First-principles data

At the r²SCAN level, GeSi3C3 [R3m] (at 5 GPa) shows a volumetric strain of -3.865 %.